| Compound | Space group | Case | Functional | Remark | Result |
|---|---|---|---|---|---|
| LaCr2Si2C | P4/mmm | neutral O interstitial, 24-atom cell | BEEF-vdW | - | DOS near E_F (about ±0.4 eV) 0.622 states/eV per atom; DOS spin polarization near E_F 3.13 %; total magnetic moment per cell 6.898 μB; largest local spin magnetic moment μ_spin 1.163 μB |
| In3MgLa2Sr2 | R3m | - | mBEEF | - | DOS near E_F (about ±0.4 eV) 0.682 states/eV per atom |
| In5ZnMg4 | P-1 | neutral interstitial magnesium, simulation box of 30 atoms | r2SCAN+SOC | doubtful: a label or description may not fit the structure that was computed | DOS near E_F (about ±0.4 eV) 0.353 states/eV per atom |
| Pb3Zr5Se | P63/mcm | - | r²SCAN | - | DOS near E_F (about ±0.4 eV) 0.474 states/eV per atom |
| NiPdGe | P4/nmm | platinum atom occupying a nickel lattice site, on 1 of 8 sublattice sites | HISS | - | DOS near E_F (about ±0.4 eV) 0.129 states/eV per atom |
| Au3BaGe | P4/nmm | indium atom occupying a gold lattice site (site 1 of 3), x_In = 8.33% | vdW-DF3-opt2 | - | DOS near E_F (about ±0.4 eV) 0.402 states/eV per atom |
| FeZr3 | Cmcm | manganese atom occupying an iron lattice site, on 1 of 6 sublattice sites | GGA-PBEsol | - | DOS near E_F (about ±0.4 eV) 1.241 states/eV per atom |
| Nb3Ta5N6 | C2/m | - | HSE06 | - | DOS near E_F (about ±0.4 eV) 0.271 states/eV per atom; ΔE_mix vs. I4/mmm Nb4N3 and I4/mmm Ta4N3 5.187 meV atom⁻¹ |
| AlNb4C3 | P63/mmc | cadmium atom occupying an aluminum lattice site, x_Cd = 16.7% | r2SCAN+SOC | - | DOS near E_F (about ±0.4 eV) 0.267 states/eV per atom |
| AlCu2Sc3 | P4/mmm | - | mTASK | - | DOS near E_F (about ±0.4 eV) 0.499 states/eV per atom |
| In3Pt12Ti | P4/mmm | neutral platinum vacancy (site 3 of 5), simulation box of 32 atoms | r²SCAN | - | DOS near E_F (about ±0.4 eV) 0.570 states/eV per atom |
| Co5PtAl2 | Amm2 | - | GGA-PBEsol | - | DOS near E_F (about ±0.4 eV) 1.204 states/eV per atom; DOS spin polarization near E_F -64.70 %; largest local spin magnetic moment μ_spin 1.374 μB |
| Fe3Co4 | R-3m | neutral Fe vacancy (next to 8 Co), 28-atom cell | GGA-PBEsol | - | DOS near E_F (about ±0.4 eV) 0.857 states/eV per atom; DOS spin polarization near E_F -52.90 %; total magnetic moment per cell 56.04 μB; largest local spin magnetic moment μ_spin 2.733 μB |
| Zr3Ir2NiZnAl2 | Cm | - | HSE06 | - | DOS near E_F (about ±0.4 eV) 0.449 states/eV per atom |
| Sc8CdGa23 | P4/mmm | - | HSE06 | - | DOS near E_F (about ±0.4 eV) 0.282 states/eV per atom |
| Al2Co2RhIrTi2 | P-4m2 | niobium atom occupying a titanium lattice site, on 1 of 8 sublattice sites | GGA-PBEsol | - | DOS near E_F (about ±0.4 eV) 0.612 states/eV per atom; DOS spin polarization near E_F 26.12 %; total magnetic moment per cell 8.337 μB; largest local spin magnetic moment μ_spin 0.998 μB |
| Mn5B2Ge | I4/mcm | - | r²SCAN | - | DOS near E_F (about ±0.4 eV) 0.522 states/eV per atom; DOS spin polarization near E_F 24.23 %; largest local spin magnetic moment μ_spin 2.822 μB |
| ZrHfN2 | P-6m2 | - | HSE06 | - | DOS near E_F (about ±0.4 eV) 0.210 states/eV per atom |
| D0c AlPt3 | - | niobium atom occupying an aluminum lattice site, x_Nb = 25% | LDA | - | DOS near E_F (about ±0.4 eV) 0.491 states/eV per atom |
| PdNi4AlP | P4/mmm | Cu substituting for Pd, 1 in 4 | AM05 | - | DOS near E_F (about ±0.4 eV) 0.338 states/eV per atom |
| L12 Pt3Cr | Pm-3m | silver atom occupying a chromium lattice site, on 1 of 8 sublattice sites | EV93 | - | DOS near E_F (about ±0.4 eV) 1.131 states/eV per atom; DOS spin polarization near E_F 49.69 %; largest local spin magnetic moment μ_spin 2.867 μB |
| Al4Co2RhIr | P4/mmm | - | vdW-DF-cx | - | DOS near E_F (about ±0.4 eV) 0.380 states/eV per atom; DOS spin polarization near E_F 5.18 %; largest local spin magnetic moment μ_spin 0.221 μB |
| Nb3TiC2P2 | P3m1 | sulfur atom occupying a phosphorus lattice site (next to 3 Nb and 3 Ti), on 1 of 8 sublattice sites | r2SCAN+SOC | - | DOS near E_F (about ±0.4 eV) 0.302 states/eV per atom |
| SrPt5 | P6/mmm | neutral Ar interstitial, 36-atom cell | r²SCAN | - | DOS near E_F (about ±0.4 eV) 0.630 states/eV per atom |
| A15 AuV3 | Pm-3n | lutetium atom occupying a gold lattice site, on 1 of 8 sublattice sites | rMS-RPBEl | - | DOS near E_F (about ±0.4 eV) 1.309 states/eV per atom |
| MgPt2Al | I4/mmm | - | GGA-PBEsol | - | DOS near E_F (about ±0.4 eV) 0.283 states/eV per atom |
| ZrHf4CN4 | I4mm | - | r2SCAN+SOC | doubtful | DOS near E_F (about ±0.4 eV) 0.253 states/eV per atom |
| Sn6InCu3Au2 | Cm | - | HSEsol | - | DOS near E_F (about ±0.4 eV) 0.299 states/eV per atom |
| La3CSb | P63/mmc | lead atom occupying an antimony lattice site, on 1 of 6 sublattice sites | GGA-PBEsol | - | DOS near E_F (about ±0.4 eV) 0.794 states/eV per atom |
| skutterudite Pt4SrGe12 | - | gallium atom occupying a germanium lattice site, on 1 of 24 sublattice sites | GGA-PBEsol | - | DOS near E_F (about ±0.4 eV) 0.469 states/eV per atom |
| ZrW6B7 | P-1 | close pair | r²SCAN | - | DOS near E_F (about ±0.4 eV) 0.345 states/eV per atom |
| Ni8Fe4Y | C2/m | - | N12 | - | DOS near E_F (about ±0.4 eV) 1.137 states/eV per atom; DOS spin polarization near E_F -51.20 %; largest local spin magnetic moment μ_spin 2.383 μB |